With r2SCAN+rVV10, we obtain for InW3Te3 (space group P63/m) a G-modulus of 27 GPa and a tensile modulus of 67 GPa.